orthorhombic ZrIrAl (Amm2, orthorhombic) was studied in DFT (r2SCAN), where its states at the Fermi level per eV per atom of its element (Zr 4d) equals 0.97, its states at the Fermi level per eV per atom of its element (Ir 5d) equals 0.44 and its states at the Fermi level per eV per atom of its element (Al 3p) equals 0.25. Within r²SCAN shifted to the HSE06 gap, Eu2W3O12 (C2/c) is found to have an onset of direct absorption at 1 per μm of 3.31 eV, a computed onset above band gap of 0.02 eV, an onset of direct absorption at 10 per μm of 3.36 eV, a direct absorption at 589 nm of 0.00 per μm and an efficiency of an ideal solar cell 0.5 μm thick by direct absorption of 2.2 %. orthorhombic YScS$_2$Br$_2$ (Pmm2, orthorhombic) was studied in r²SCAN with spin–orbit coupling, where its valence split off energy equals 0.19 eV, its valence spin splitting equals 0.00 meV and its conduction spin splitting equals 7 meV. Within DFT (r2SCAN), tetragonal ZrNiAl$_5$ (P4/mmm, tetragonal) is found to have a reflectance (450 nm) of 48 %, a reflectance (550 nm) of 50 %, a reflectance (633 nm) of 50 % and a reflectance (650 nm) of 51 %.